{"compound": "Ga2Al2Hf3Sn2O16", "space_group": "C2/m", "method": "DFT (r2SCAN)", "mass per unit volume [g/cm^3]": 6.88, "energy relative to competing phases [meV/atom]": 58, "atomization energy per atom [eV/atom]": 6.20}
{"compound": "tetragonal Fe2Ga3N5", "space_group": "I-4m2, no. 119", "method": "DFT (r2SCAN)", "magnetic moment per atom [Bohr magnetons per atom]": 0.00}
{"compound": "cubic Zr8Ir5Ag3Sn6Sb2", "space_group": "I-43m, no. 217", "method": "HSEsol", "mean atomic volume [Å³ per atom]": 21.1}
{"compound": "monoclinic Hg2In2Se5", "space_group": "C2, no. 5", "method": "r2SCAN+rVV10", "G-modulus [GPa]": 15, "elastic modulus [GPa]": 39}